DFT results

At the PET-OMat-S (machine-learned potential) level, PtLaGe3 (I4mm, tetragonal) shows a min. optical phonon freq. at Γ (imag. as negative) of 70.56 cm-1. According to DFT (r2SCAN), LaNbO4 (I41/a) (+3% uniaxial strain along [001], other dimensions held) has a min. optical phonon freq. at Γ (imag. as negative) of 86.40 cm-1, an ε_∞ (isotropic average) of 4.251, a polarization-averaged long-wavelength refractive index of 2.062 and a signed birefringence (n_ε − n_ω) of -0.050. When unstrained LaNbO4 (fergusonite, C2/c) is measured, the refractive index is 2.077 (single crystal, least principal value). According to PET-OMat-S (machine-learned potential), Cu2AuPd (R3m, rhombohedral) has a min. optical phonon freq. at Γ (imag. as negative) of 49.43 cm-1. According to hybrid DFT (HSE06), rutile vanadium dioxide (at 2.5 GPa) has a min. optical phonon freq. at Γ (imag. as negative) of -193.2 cm-1. At the DFT (PBEsol) level, Sn5Ge4Si3 (P3m1, trigonal) shows a min. optical phonon freq. at Γ (imag. as negative) of 26.59 cm-1. At the DFT (r2SCAN) level, ordered In0.25Al0.75N (P3m1, trigonal) shows a min. optical phonon freq. at Γ (imag. as negative) of 98.72 cm-1, a mean κ_lat (T = 300 K) of 98.35 W/mK, a 300 K lattice thermal conductivity (LTC) transverse to the c axis of 126.9 W/mK, a c-axis phonon thermal conductivity κ_ph at T = 300 K of 41.27 W/mK and a κ_l,avg (300 K, no isotope scattering) of 98.94 W/mK. At the DFT (r2SCAN) level, Sc4Au3In (R-3m) (at 3 GPa) shows a min. optical phonon freq. at Γ (imag. as negative) of 24.43 cm-1. At the HISS level, ZnAg2Sc (Fm-3m, cubic) shows a min. optical phonon freq. at Γ (imag. as negative) of 92.82 cm-1. According to r2SCAN+rVV10, GeSb2S4 (R-3m, rhombohedral) (-2% biaxial strain in the (0001) plane) has a min. optical phonon freq. at Γ (imag. as negative) of 41.68 cm-1. According to DFT (PBEsol), Cd2OS (P3m1, trigonal) (at 1.5 GPa) has a min. optical phonon freq. at Γ (imag. as negative) of 36.95 cm-1. At the vdW-DF-C09 level, ZnLiRbF6 (P312, trigonal) (on the lattice of RbLiHgF6) shows a min. optical phonon freq. at Γ (imag. as negative) of 60.89 cm-1. According to DFT (PBEsol), In3Nb2HfTi6 (Cmmm, orthorhombic) (+1.2% biaxial strain in the (001) plane) has a min. optical phonon freq. at Γ (imag. as negative) of 41.17 cm-1. According to DFT (PBEsol), InPd (P6/mmm, hexagonal) has a min. optical phonon freq. at Γ (imag. as negative) of 63.59 cm-1, a phonon contribution to the basal-plane electrical resistivity at 300 K of 28.31 μΩ-cm, an e-ph resistivity at 300 K (I ∥ c) of 4.115 μΩ-cm, an EPC constant λ of 0.273 and an electron MFP at 300 K of 15.26 nm. According to HSE03, ordered Ta0.8Nb0.2 (R-3m, rhombohedral) has a min. optical phonon freq. at Γ (imag. as negative) of 100.7 cm-1. At the DFT (PBEsol) level, B3 magnesium telluride (+2% uniaxial strain along [001]) shows a min. optical phonon freq. at Γ (imag. as negative) of 235.6 cm-1, an ε_∞ (isotropic average) of 5.588, a polarization-averaged long-wavelength refractive index of 2.364 and a signed birefringence (n_ε − n_ω) of 0.009. According to DFT (PBEsol), YNiSi (P63/mmc) has a min. optical phonon freq. at Γ (imag. as negative) of 90.13 cm-1.